DFT results

hafnium monosulfide (P6_3mc, no. 186) by DFT-HSE06 (remark: doubtful) => calculated bandgap energy 0.29 eV
Mg2Hg5S7 (R3m), +4.5% shear strain between [0001] and [1-100] by DFT-HSE06 => calculated bandgap energy 0.98 eV
Cu2ZnO4 (I4_1/amd, no. 141) by DFT-HSE06 => calculated bandgap energy 2.26 eV
InCu3O2 (R-3m, no. 166), under 10 GPa pressure by DFT-HSE06 => calculated bandgap energy 0.00 eV
Tl2CdZnF6 (Fm-3m, no. 225), lattice fixed to that of Cs2CdZnF6 by DFT-HSE06 => calculated bandgap energy 5.27 eV
BaMnSO (P2_1/m, no. 11) by AK13 => calculated bandgap energy 3.07 eV
La2YLuO6 (P-6m2, no. 187) by PBE0 => calculated bandgap energy 3.92 eV
InAl3SbAs3 (P3m1, no. 156) by DD-RSH-CAM => calculated bandgap energy 1.25 eV
Ti2CrN (R-3m, no. 166), lattice fixed to that of Zr2CrN by r2SCAN-L => calculated bandgap energy 0.00 eV
Fr2AgBiBr2Cl4 (I4/mmm, no. 139) by DFT-HSE06 => calculated bandgap energy 2.52 eV
In2SnPb (I-4m2, no. 119), -1% uniaxial deformation along [010] by DFT-PBEsol => calculated bandgap energy 0.00 eV
CsNa2H3 (Immm, no. 71) by DFT-HSE06 => calculated bandgap energy 3.90 eV